orthorhombic YGe3 (110) [Cmcm], 7.8-Å-thick slab | DFT-r2SCAN | density of states within about 0.2 eV of the Fermi level: 0.527 states/eV per atom
orthorhombic Ag2Au (100) [Immm], 8.5-Å-thick slab | DFT-r2SCAN (remark: doubtful) | density of states within about 0.2 eV of the Fermi level: 0.269 states/eV per atom
monoclinic SbSe [C2/m], 2D slab, 2 layers thick | DFT (LDA) | density of states within about 0.2 eV of the Fermi level: 0.093 states/eV per atom
orthorhombic Co5Ti [Cmmm] | r2SCAN+SOC (remark: doubtful) | density of states within about 0.2 eV of the Fermi level: 0.665 states/eV per atom | largest spin moment on one atom: 1.727 μB | largest orbital moment on one atom, in size: 0.069 μB
hexagonal In2PdIrMg4 (11-20) [P-6m2], 4.6-Å-thick slab | DFT (LDA) | density of states within about 0.2 eV of the Fermi level: 0.500 states/eV per atom
hexagonal GaZr3Hf3Sb2 (10-10) [P-62m], 13.0-Å-thick slab | DFT-PBEsol | density of states within about 0.2 eV of the Fermi level: 0.989 states/eV per atom
Au2GaSn2 [Cmc21], (010) surface, 6.5 Å film | r2SCAN+SOC | density of states within about 0.2 eV of the Fermi level: 0.258 states/eV per atom
Y2RuNi [Fm-3m], (110) surface, 9.5 Å film | r2SCAN+rVV10 (remark: doubtful) | density of states within about 0.2 eV of the Fermi level: 0.761 states/eV per atom